Simulation summary

romarchite (SnO), Ar at an interstitial site; DD-RSH-CAM (remark: a lower state may be missing; this method missed its lab check); only thermodynamically stable charge state 0.00 e
AlMe3 adsorbed on bare β-Mo2N(001), coverage 0.69 per nm², intact; rev-vdW-DF2 (remark: the same calculation in r2SCAN+rVV10 missed its lab check; counts from the monomer, though the vapour can be largely dimers; the surface is metastable, as it has a lower form); binding energy to the surface (negative if bound) -2.30 eV
an isolated pair of neutral C and Ag atoms, lowest electronic state found; scalar-relativistic r2SCAN; highest occupied one-electron energy level at an internuclear separation of 1 Å -4.84 eV; highest occupied one-electron energy level at an internuclear separation of 1.1 Å -4.95 eV; highest occupied one-electron energy level at an internuclear separation of 1.2 Å -5.06 eV; highest occupied one-electron energy level at an internuclear separation of 1.3 Å -5.14 eV; highest occupied one-electron energy level at an internuclear separation of 1.4 Å -5.19 eV; highest occupied one-electron energy level at an internuclear separation of 1.5 Å -5.21 eV
Pca2₁ Hf₀.₅Zr₀.₅O₂ with 6.25% Sc on cation sites, compensated by vacancies on 1.56% of O sites, (111) film at +2% biaxial strain, one quasi-random Hf15Zr15Sc2O63 cell, single domain, axis 1 the long one and 3 along the polarization as counted from fluorite; DFT (PBEsol) (remark: not checked against measurements); stiffness tensor element c11 300 GPa; stiffness tensor element c22 361 GPa; stiffness tensor element c33 365 GPa; stiffness tensor element c23 114 GPa; stiffness tensor element c13 85 GPa; stiffness tensor element c12 111 GPa
Si (space group Fd-3m), interstitial Pt at the coherent twin boundary on (111), charge 0; HSE06 on r2SCAN geometries (VASP) (remark: not checked against measurements); minimum segregation energy over the fault sites (E_seg < 0 when bound) -0.192 eV
Ti-doped InGaZnO₄ (R3m, 25% of In sites substituted, 3.1×10²¹ cm⁻³), crystal with Ga and Zn in separate layers, periodic array of neutral dopants, at the undoped r2SCAN lattice, no spin-orbit coupling; HSE06 on r2SCAN geometries (remark: not checked against measurements); mean energy of the majority-spin Ti d level in the conduction band (above the valence band edge) 5.79 eV; bottom of the majority-spin Ti d level in the conduction band (above the valence band edge) 5.59 eV; top of the majority-spin Ti d level in the conduction band (above the valence band edge) 5.93 eV; filling of the majority-spin Ti d level in the conduction band 0.0 %; share on Ti of the majority-spin Ti d level in the conduction band 78 %
wet-etch reaction in which aqueous HF₂⁻ breaks the Si-Si bond of silicon modeled as a Si(SiH₃)₂(OH)-SiH₃ cluster, 2 further explicit waters, etchant at 1 mol/L, associative path; ωB97M-V/SMD//B3LYP-D4 (remark: this method missed its lab check); ΔE‡_elec(gas) contribution to ΔG‡ (25 °C) -56.3 kJ/mol; continuum solvation contribution to the Gibbs energy of activation at 25 °C 79.6 kJ/mol; zero-point correction to the Gibbs free energy barrier at 25 °C 3.0 kJ/mol; thermal enthalpy component of the free energy barrier at 25 °C 2.3 kJ/mol; entropy term (-TΔS) of the free energy barrier at 25 °C 44.7 kJ/mol
wurtzite AlN with silicon substituted on 18.8% of cation sites and a compensating cation-vacancy concentration of 6.25% of cation sites, stress-free, one quasi-random Al36Si9N48 cell; DFT (PBEsol); static dielectric constant perpendicular to c at fixed strain 8.48; static dielectric constant parallel to c at constant strain, ε∥^S 10.49
single Ag adatom on a (1×1) Ag monolayer on Ru(0001); r2SCAN+rVV10 (remark: the added element's arrangement is assumed); adatom–Ag bond length (shortest) at the lowest-barrier diffusion transition state 2.67 angstrom; height above the topmost atom of the clean surface at the saddle point of the lowest-barrier hop 2.20 angstrom; net atomic charge from Bader analysis at the saddle of the easiest hop 0.05 e; absolute Hirshfeld spin moment of the adatom at the saddle point of the easiest hop 0.00 μB
surface reaction SiFCH₃_ads → CH₃_ads + SiF_ads on CoSi₂(111), Si termination; RPBE//rev-vdW-DF2 (remark: not checked against measurements); energy of reaction with all species adsorbed separately 0.07 eV
gas-phase DI channel e⁻ + PCl₃ → 2e⁻ + PCl₂⁺ + Cl; r2SCAN-D4//ωB97X-D3(BJ) (remark: not checked against measurements); reaction threshold energy from thermochemistry at 0 K 11.92 eV
In-doped m-Hf₀.₅Zr₀.₅O₂ (P21/c), 12.5 cat% In, with 3.12% compensating O vacancies, stress-free, one quasi-random Hf14Zr14In4O62 cell; r2SCAN+rVV10; orientationally averaged static dielectric constant, clamped cell 17.7; lowest principal low-frequency permittivity at constant strain, electronic plus ionic 15.1; intermediate principal static κ at fixed strain 18.0; highest principal static relative permittivity at constant strain 19.9